Simulation summary

formula & space group & system & functional & remark & result \\
\hline
TaTi$_2$RuSi$_4$ & Pmmm, orthorhombic & - & PET-OMat-S (machine-learned potential) & - & lowest zone-centre optic mode frequency (negative when imaginary) -148.8 cm-1 \\
BaS$_2$ & C2/c, monoclinic & - & DFT-PBE & - & shear modulus (VRH average) 13.81 GPa; Young's modulus E in the Hill approximation 36.57 GPa; Poisson's ratio from the Hill-averaged bulk and shear moduli 0.324; longitudinal acoustic velocity (polycrystalline average) 3.776 km s⁻¹; aggregate shear-wave velocity V$_S$ 1.926 km s⁻¹; elastic Debye temperature θ$_D$ 206.9 K \\
TiMn$_3$O$_6$ & R3, rhombohedral & - & PET-OMat-S (machine-learned potential) & - & incompressibility 150 GPa \\
Ba$_2$Eu$_3$Ge$_7$ & P-62m, hexagonal & - & PBE+U & - & magnetic moment per atom 0.00 Bohr magnetons per atom \\
Zn$_4$HfSnO$_8$ & P2/m, monoclinic & with the lattice vectors of Cd$_4$HfSnO$_8$ & SCAN & doubtful & direction-averaged hole mass m$_h$ (harmonic mean) 1.191 m_e \\
ordered In$_{0.5}$Al$_{0.5}$Bi & R-3m, rhombohedral & uniaxial strain ∥ [0001]: +3% & DFT-PBE & - & atomic volume 29.3 Å^3/atom \\
TiMoN & F222, orthorhombic & - & DFT-PBEsol & - & D$_{calc}$ 7.468 g/cc; mean nearest-neighbour distance 2.059 Å \\
RbKS$_3$ & Cmc2$_1$, orthorhombic & uniaxial strain ∥ [001]: +1.5% & DFT-PBEsol & - & atomic volume 27.8 Å^3/atom \\
ordered GaP$_{0.5}$As$_{0.5}$ & Pmn2$_1$, orthorhombic & - & DFT (LDA) & without LO-TO splitting & highest phonon wavenumber at q = 0 (without LO–TO splitting) 373 cm-1 \\
LaMn$_2$Ge$_2$C & P4/mmm, tetragonal & - & DFT-PBE & - & atomic volume 14.8 Å^3/atom \\
Cu$_3$In & P-3m1, trigonal & - & PET-MAD-S 1.6 (machine-learned potential) & - & formation enthalpy 0.22 eV per atom \\
Sr$_2$PbSnO$_6$ & P4/mmm, tetragonal & - & DFT-r2SCAN & - & cell length a 4.150 Å; lattice parameter c 8.316 Å; D$_{calc}$ 6.924 g/cc; mean nearest-neighbour distance 2.219 Å \\
Ni$_5$BiO$_8$ & R-3m, rhombohedral & - & PBE+U & - & magnetic moment per atom 0.07 Bohr magnetons per atom \\
ordered GaTe$_{0.5}$Se$_{0.5}$ & R3m, rhombohedral & biaxial ε$_∥$ = -0.5%, (0001) plane & PBE+D3(BJ) & without LO-TO splitting & highest phonon wavenumber at q = 0 (without LO–TO splitting) 295 cm-1 \\
InTaAs$_2$I$_2$ & Pm, monoclinic & under 1 GPa pressure & HSEsol & - & calculated direct gap E$_g$,dir 1.012 eV \\
HfRu$_2$IrO$_8$ & Pmmm, orthorhombic & - & DFT-PBEsol & - & density of states within about 0.4 eV of the Fermi energy 0.562 states/eV per atom \\
TaNbCN & Pmm2, orthorhombic & with the lattice vectors of TaWCN & DFT-PBE & - & density of states within about 0.2 eV of the Fermi energy 0.514 states/eV per atom; ⟨v$_F$⟩ 3.865 10⁵ m/s \\
YAlO$_3$ & R32, rhombohedral & uniaxial strain ∥ [1-100]: +1.2% & DFT-PBE & - & effective mass of electrons 0.50 m_e \\
Co$_4$N & P-43m, cubic & - & DFT-PBEsol & - & magnetic moment per atom 0.82 Bohr magnetons per atom \\
SbAlNP & R3m & - & DFT-PBEsol & - & D$_{calc}$ 4.904 g/cc; mean nearest-neighbour distance 2.093 Å; cell length a 3.088 Å; lattice parameter c 23.83 Å; mean radius of the first coordination shell around the antimony site 2.198 Å \\
Mg$_2$Cd$_2$SeTe$_3$ & R3m, rhombohedral & - & DFT-PBE & - & calculated direct gap E$_g$,dir 0.717 eV \\
hexagonal Li$_3$P & - & biaxial ε$_∥$ = +3%, (0001) plane & PBE+D3 & without LO-TO splitting & highest phonon wavenumber at q = 0 (without LO–TO splitting) 504 cm-1 \\
Ru$_2$CoNi & Pmm2, orthorhombic & - & DFT-PBEsol & - & D$_{calc}$ 11.09 g/cc; mean nearest-neighbour distance 2.515 Å; cell length a 2.611 Å; unit-cell parameter b 4.135 Å; lattice parameter c 4.435 Å; Ni-site bond length averaged over the 12 nearest neighbours 2.561 Å \\
GeTe & P6$_3$/mmc, hexagonal & - & r²SCAN+rVV10 & doubtful: it includes the strain energy of another functional's geometry & total energy with respect to the NaCl-type structure 66.39 meV per atom \\